Calculated properties

Within PBEsol, SrAg4AsSb (space group R3m) (-2.4% uniaxial deformation along [0001]) is found to have a unit cell dimension a of 4.620 angstrom, a c lattice constant of 23.89 angstrom, a density ρ of 8.074 g/cm³, an average nearest-neighbor distance ⟨dNN⟩ of 2.777 angstrom, a minimum distance from As to its nearest neighbors of 2.640 angstrom and a maximum first-shell bond length around arsenic of 2.719 angstrom.
Within revTPSS, MnPtSn (space group P42/mmc) (remark: doubtful: it includes the strain energy of another functional's geometry) is found to have a formation energy of -0.24 eV per atom.
Within MACE-MPA-0 (machine-learned potential), HfZrTiSe6 (space group P3m1) is found to have a volume of 21.4 Å³/atom.
Within PBE, Al2SeS (space group P-6m2) (-1.5% biaxial strain in the (0001) plane) is found to have a theoretical band gap of 1.29 eV.